First-principles data

RPBE run on Cl diffusion along the coincidence interface of W(001) with TiN(001), 8:9 lattice match, 45° rotation, strains of -0.2% and -0.2% in TiN (remark: the same calculation in r2SCAN missed its lab check; an idealized interface) finished: Q along [010] (formation + migration) = 2.77 eV
r2SCAN run on Ru diffusion within the Σ5 symmetric tilt grain boundary with (210) boundary plane and [001] tilt axis in fcc Rh (remark: this method missed its lab check) finished: Q along [001] (formation + migration) = 2.16 eV, Q along [12̄0] (formation + migration) = 2.38 eV
r2SCAN run on Ti diffusion along the Σ5 (001) twist grain boundary in fcc Al (remark: this method missed its lab check; may depend on the cell's width) finished: Q along [310] (formation + migration) = 1.88 eV, activation energy in the easiest direction minus the bulk value = -0.44 eV, Ea,gb(min) − Ea,bulk + ΔE_seg = -0.70 eV
RPBE run on O diffusion along the coincidence interface of Ir(111) with N-terminated wurtzite AlN(000-1), 4:3 lattice match, 30° rotation, strains of 1% and 1% in AlN (remark: the same calculation in r2SCAN missed its lab check; an idealized interface; metastable, as the host can rebuild around the defect) finished: Q along [1̄01] (formation + migration) = 0.81 eV, Q along [12̄1] (formation + migration) = 0.81 eV, activation energy in the easiest direction minus the bulk value = -1.82 eV, Ea,gb(min) − Ea,bulk + ΔE_seg = -3.75 eV
r2SCAN run on migration of Mo atoms through the bulk ruthenium lattice (remark: this method missed its lab check) finished: sum of migration energy and any defect formation energy = 5.26 eV
r2SCAN run on B diffusion along the coincidence interface of Rh(111) with Ti(0001), matched at 16:13 surface cells, rotated by 13.9°, Ti strained by 1.6% and 1.6% (remark: this method missed its lab check; an idealized interface; metastable, as the host can rebuild around the defect) finished: Q along [1̄01] (formation + migration) = 1.56 eV, Q along [12̄1] (formation + migration) = 1.56 eV, activation energy in the easiest direction minus the bulk value = -0.61 eV, Ea,gb(min) − Ea,bulk + ΔE_seg = -0.85 eV
RPBE run on grain-boundary diffusion of B along the Σ11 (113)[11̄0] symmetric tilt boundary of fcc Cu (remark: the same calculation in r2SCAN missed its lab check) finished: Q along [11̄0] (formation + migration) = 1.48 eV, Q along [332̄] (formation + migration) = 1.48 eV, activation energy in the easiest direction minus the bulk value = 0.60 eV, Ea,gb(min) − Ea,bulk + ΔE_seg = -0.36 eV
PBEsol run on Mo diffusion within the Σ5 symmetric tilt grain boundary with (210) boundary plane and [001] tilt axis in fcc Ir (remark: the same calculation in r2SCAN missed its lab check) finished: Q along [001] (formation + migration) = 3.10 eV, Q along [12̄0] (formation + migration) = 3.43 eV, activation energy in the easiest direction minus the bulk value = -1.86 eV, Ea,gb(min) − Ea,bulk + ΔE_seg = -1.95 eV
PBEsol run on Cu self-diffusion along the coincidence interface of Cu(111) with Ti-terminated TiN(111), matched at 4:3 surface cells, rotated by 30°, TiN strained by -2.4% and -2.4% (remark: the same calculation in r2SCAN missed its lab check; an idealized interface) finished: Q along [1̄01] (formation + migration) = 1.53 eV, Q along [12̄1] (formation + migration) = 1.53 eV, activation energy in the easiest direction minus the bulk value = -0.54 eV
RPBE run on W diffusion along the Σ3 (110) twist grain boundary in bcc Mo (remark: the same calculation in r2SCAN missed its lab check) finished: Q along [11̄2] (formation + migration) = 3.69 eV, Q along [11̄1̄] (formation + migration) = 3.53 eV, activation energy in the easiest direction minus the bulk value = -0.68 eV, Ea,gb(min) − Ea,bulk + ΔE_seg = -0.67 eV
rev-vdW-DF2 run on C diffusion along the coincidence interface of Ru(0001) with two sheets of graphene, 13 surface cells on 16 of graphene, rotated 13.9°, with graphene strained by -1% and -1% (remark: the same calculation in r2SCAN missed its lab check; an idealized interface) finished: Q along [21̄1̄0] (formation + migration) = 1.12 eV, Q along [011̄0] (formation + migration) = 1.12 eV, activation energy in the easiest direction minus the bulk value = -0.34 eV, Ea,gb(min) − Ea,bulk + ΔE_seg = -0.56 eV
PBEsol run on Ge self-diffusion along the Σ9 (221)[1-10] symmetric tilt grain boundary in diamond-cubic Ge, defect charge 0 (remark: not checked against measurements) finished: Q along [11̄0] (formation + migration) = 2.48 eV, Q along [114̄] (formation + migration) = 2.82 eV